Computed values

1. Sr3Ti2HfO9 (strontium titanium hafnium oxide) in P4/mmm, tetragonal: GGA-PBE V/N 12.9 Å3/atom
2. ordered Si3.5Ge1.5C2 in R3m, rhombohedral, -1.5% equibiaxial strain in (0001): PET-MAD-S 1.6 (machine-learned potential) V/N 13.9 Å3/atom
3. Ba2FeNbO6 in P4/mmm, -0.75% biaxial strain in the (001) plane: GGA-PBEsol V/N 13.1 Å3/atom
4. InAlSbAs in Pmm2, orthorhombic: optB88-vdW V/N 30.0 Å3/atom